{"formula": "Ti4AlN3", "sg": "P63/mmc", "xc": "DFT-r2SCAN", "phonon-limited resistivity at 300 K [μΩ cm]": 45.3, "observed": "resistivity = 200 μΩ cm (ceramic)"}
{"formula": "Sr2Pd2Au15", "sg": "R-3m", "xc": "DFT-r2SCAN", "phonon-limited resistivity at 300 K [μΩ cm]": 12.9}
{"formula": "ZrHf3N4", "sg": "Pm-3m", "xc": "DFT-PBEsol", "phonon-limited resistivity at 300 K [μΩ cm]": 10.8}
{"formula": "Al3ZnMg2", "sg": "P63/mmc", "xc": "DFT-r2SCAN", "phonon-limited resistivity at 300 K [μΩ cm]": 10.8}
{"formula": "Ti4ON", "sg": "P2/m", "xc": "DFT-r2SCAN", "phonon-limited resistivity at 300 K [μΩ cm]": 43.6}
{"formula": "MoHfN", "sg": "P4/nmm", "xc": "DFT-r2SCAN", "phonon-limited resistivity at 300 K [μΩ cm]": 15.6}
{"formula": "LaPt2B", "sg": "P6222", "xc": "DFT-r2SCAN", "phonon-limited resistivity at 300 K [μΩ cm]": 48.7}
{"formula": "Sn3Ru4Sc", "sg": "I4/mmm", "xc": "DFT-r2SCAN", "phonon-limited resistivity at 300 K [μΩ cm]": 5.1}